DFT results

Holes in tantalum monophosphide (TaP) in I41md was studied in HSE06+SOC, where its Seebeck coefficient at 300 K (doping 1e+18 per cm³) equals 1 μV/K, its Seebeck coefficient at 300 K (doping 1e+19 per cm³) equals 10 μV/K, its Seebeck coefficient at 300 K (doping 1e+20 per cm³) equals 53 μV/K and its Seebeck coefficient at 300 K (doping 1e+21 per cm³) equals 23 μV/K.
Holes in tetragonal thallium indium telluride was studied in HSE06+SOC, where its Seebeck coefficient at 300 K (doping 1e+18 per cm³) equals 398 μV/K, its Seebeck coefficient at 300 K (doping 1e+19 per cm³) equals 207 μV/K and its Seebeck coefficient at 300 K (doping 1e+20 per cm³) equals 63 μV/K.
Electron transport in HgAsP in P3m1 was studied in r²SCAN+SOC (remark: The undoped crystal's own electrons and holes change the coefficient by 10 μV/K or more up to 10¹⁸ per cm³ at 600 K and up to 10¹⁹ at 900 K, and the second set's often at heavier doping and lower temperature too. Those values hang on the gap, and on giving electrons and holes the same relaxation time. r2SCAN usually makes a gap too narrow. HSE06 gives these bands a gap of 0.61 eV), where its Seebeck coefficient at 300 K (doping 1e+18 per cm³) equals -424 μV/K, its Seebeck coefficient at 300 K (doping 1e+19 per cm³) equals -233 μV/K, its Seebeck coefficient at 300 K (doping 1e+20 per cm³) equals -94 μV/K and its Seebeck coefficient at 300 K (doping 1e+21 per cm³) equals -36 μV/K.
Holes in rhombohedral barium bismuth oxide was studied in r²SCAN+SOC (remark: The undoped crystal's own electrons and holes change the coefficient by 10 μV/K or more up to 10¹⁸ per cm³ at 300 K, up to 10²⁰ at 600 K and up to 10²⁰ at 900 K, and the second set's often at heavier doping and lower temperature too. Those values, of which some even have their sign reversed, hang on the gap, and on giving electrons and holes the same relaxation time. r2SCAN usually makes a gap too narrow. HSE06 gives these bands a gap of 0.67 eV), where its Seebeck coefficient at 300 K (doping 1e+18 per cm³) equals 565 μV/K, its Seebeck coefficient at 300 K (doping 1e+19 per cm³) equals 465 μV/K, its Seebeck coefficient at 300 K (doping 1e+20 per cm³) equals 268 μV/K and its Seebeck coefficient at 300 K (doping 1e+21 per cm³) equals 71 μV/K.